Simulation summary

BaBOF3 (P21/c, monoclinic), Ge incorporated on the B sublattice, on 1 of 8 sublattice sites
functional: PBEsol
M_tot per cell: 1 μ_B
largest atomic spin magnetic moment: 0.167 μ_B

3R-CuInO2, Ir incorporated on the Cu sublattice, on 1 of 13 sublattice sites
functional: r²SCAN
M_tot per cell: 2 μ_B

In4NP3 (Pmm2, orthorhombic), neutral vacant N site, periodic cell with 32 atoms
functional: r²SCAN
remark: doubtful: the moment doesn't fit the electron count, so bands are partly filled on this k-mesh
M_tot per cell: 0.843 μ_B
largest atomic spin magnetic moment: 0.047 μ_B

Cd3HgS3Se (Amm2), neutral Hg-on-Se antisite, 32-atom cell
functional: PBEsol
remark: doubtful
M_tot per cell: 0.343 μ_B
largest atomic spin magnetic moment: 0.035 μ_B

ZrSSe (P2/m), neutral S vacancy, 24-atom cell
functional: LDA
remark: doubtful: the moment doesn't fit the electron count, so bands are partly filled on this k-mesh
M_tot per cell: 1.038 μ_B
largest atomic spin magnetic moment: 0.192 μ_B

Ni2SiO4 (Fd-3m), Hf substituting for Ni, 1 in 8
functional: HLE17
M_tot per cell: 12 μ_B
largest atomic spin magnetic moment: 1.570 μ_B

GaAl3As4 (I-42m, tetragonal), neutral vacant As site, periodic cell with 32 atoms
functional: r²SCAN
remark: doubtful
M_tot per cell: 0.999 μ_B
largest atomic spin magnetic moment: 0.147 μ_B

stannite Cu2HgGeS4 (I-42m), Pd substituting for Cu, 1 in 8
functional: AM05
remark: doubtful
M_tot per cell: 0.365 μ_B
largest atomic spin magnetic moment: 0.151 μ_B

MgHgZn2S4 (I-42m, tetragonal), Cu incorporated on the Hg sublattice, on 1 of 4 sublattice sites
functional: r²SCAN+rVV10
remark: doubtful: the moment doesn't fit the electron count, so bands are partly filled on this k-mesh
M_tot per cell: 0.786 μ_B
largest atomic spin magnetic moment: 0.336 μ_B

monoclinic ZnMoO4, Rh incorporated on the Zn sublattice, on 1 of 4 sublattice sites
functional: PBEsol
remark: doubtful: the moment doesn't fit the electron count, so bands are partly filled on this k-mesh
M_tot per cell: 0.672 μ_B
largest atomic spin magnetic moment: 0.172 μ_B

trigonal Se (P3121, trigonal), Mo at a substitutional site, doped with 3.7% molybdenum
functional: PBEsol+SOC
remark: doubtful: the moment doesn't fit the electron count, so bands are partly filled on this k-mesh
M_tot per cell: 0.996 μ_B
largest atomic spin magnetic moment: 0.787 μ_B
largest magnitude of the atomic orbital moment μ_L: 0.003 μ_B

YAlGeO5 (Pbam, orthorhombic), F incorporated on the O sublattice (next to 2 Ge), on 1 of 20 sublattice sites
functional: r²SCAN+D3(BJ)
M_tot per cell: 1 μ_B
largest atomic spin magnetic moment: 0.124 μ_B

KSb4F13 (I-4, tetragonal), neutral vacant F site (site 3 of 4), periodic cell with 36 atoms
functional: PBEsol
M_tot per cell: 1 μ_B
largest atomic spin magnetic moment: 0.144 μ_B

matlockite-type CaHCl, Se incorporated on the Cl sublattice, on 1 of 16 sublattice sites
functional: optPBE-vdW
M_tot per cell: 0.999 μ_B
largest atomic spin magnetic moment: 0.405 μ_B

K2Li2SSe (P4mm), As substituting for S, 1 in 4
functional: PBEsol
M_tot per cell: 1 μ_B
largest atomic spin magnetic moment: 0.418 μ_B

beta-Ge3N4 (P63/m, hexagonal), Cu incorporated on the Ge sublattice, on 1 of 18 sublattice sites
functional: r²SCAN
M_tot per cell: 3 μ_B
largest atomic spin magnetic moment: 0.857 μ_B